revTPSS gives Nb4N (space group Pm-3m) a density of states within about 0.2 eV of the Fermi energy of 0.942 states/eV per atom.
DFT-LDA gives C40 TaSi2 (space group P6222) a density of states within about 0.2 eV of the Fermi energy of 0.358 states/eV per atom.
DFT (PBE) gives hexagonal HfRhGe (space group P-62m) (+1% uniaxial strain along [0001]) a density of states within about 0.2 eV of the Fermi energy of 0.652 states/eV per atom, an energy difference ΔE with respect to the unstrained lattice of 0.689 meV/atom and a uniaxial normal stress (compression negative) of 1.209 GPa.
DFT (PBEsol) predicts that rhombohedral InGaNSb (space group R3m) (-2.4% uniaxial strain along [0001], other dimensions held) has a density of states within about 0.2 eV of the Fermi energy of 0.207 states/eV per atom and a uniaxial normal stress (compression negative) of -3.403 GPa.